Computed values

When ZrTi2SSe5 (Cm, no. 8) is calculated with rVV10, the E_f is -1.21 eV per atom.